Simulation summary

According to r2SCAN molecular dynamics, the recoil ejection of HCl from the surface of α-quartz SiO2(0001) with 9.7 geminal silanols per nm², then modified (added HCl: 0.7 per nm²) (kick along the outward normal to the group HCl as a whole, which has no covalent bonds to the surface and whose Cl is outermost, 1.44 nm² cell at 0 K, one trajectory after a recoil of 0.4004 eV) has a HCl center-of-mass kinetic energy along the surface normal at 37.3 fs of 0.29 eV, a HCl center-of-mass kinetic energy along the surface normal at 83.8 fs of 0.15 eV and a HCl center-of-mass kinetic energy along the surface normal at 157.3 fs of 0.06 eV.